Calculated properties

monoclinic ordered Hf0.5Zr0.5S2 (C2/m, no. 12) by optB88-vdW => formation energy from the elements -1.87 eV per atom